Calculated properties

Task: estimate the r2SCAN shifted to the HSE06 gap result for BaPr2ZnS5 in I4/mcm.
Answer: refractive index at 589 nm (across c) 2.65 and refractive index at 589 nm (along c) 2.61

Q: What does r2SCAN+U shifted to the HSE06 gap give for MgCoF6 in R-3?
A: The refractive index at 589 nm (across c) is 1.75 and the refractive index at 589 nm (along c) is 1.76.